Simulation summary

NbMoS3Se (P3m1) was studied in PBE, where its electronic DOS in a window of about ±0.2 eV centered on the Fermi energy equals 0.445 states/eV per atom.
Within SCAN, trigonal Nb2Mo2CAs3 (P3m1, trigonal) is found to have an electronic DOS in a window of about ±0.2 eV centered on the Fermi energy of 0.396 states/eV per atom.
Within rev-vdW-DF2, omega-phase Ti (remark: doubtful: the average over energy may be far from the value at the Fermi level itself, and can even change the other way) is found to have an electronic DOS in a window of about ±0.2 eV centered on the Fermi energy of 1.051 states/eV per atom.
SnCdTe2 (R-3m) (at 3 GPa) was studied in PBE, where its electronic DOS in a window of about ±0.2 eV centered on the Fermi energy equals 0.283 states/eV per atom and its average electron speed at the Fermi level equals 7.021 10⁵ m/s.
PdAg7 (Pmm2) was studied in PBEsol, where its electronic DOS in a window of about ±0.2 eV centered on the Fermi energy equals 0.292 states/eV per atom.
monoclinic HgPCl (Cm, monoclinic) (on the lattice of HgPBr) was studied in PBE+D4, where its electronic DOS in a window of about ±0.2 eV centered on the Fermi energy equals 0.096 states/eV per atom.
Within LDA, IrAl3 (R-3m) (-2.4% uniaxial strain along [1-100], other dimensions held) is found to have an electronic DOS in a window of about ±0.2 eV centered on the Fermi energy of 0.378 states/eV per atom.
rhombohedral Mn2SbPSe6 (R3, rhombohedral) (+2.4% biaxial strain in the (0001) plane, other dimensions held) was studied in rVV10, where its electronic DOS in a window of about ±0.2 eV centered on the Fermi energy equals 0.360 states/eV per atom, its spin polarisation near the Fermi level equals 97.44 %, its max. atomic spin moment ms equals 3.829 μ_B, its strain-induced change in total energy equals 9.049 meV per atom and its mean in-plane stress σ∥ (positive = tensile) equals 2.359 GPa.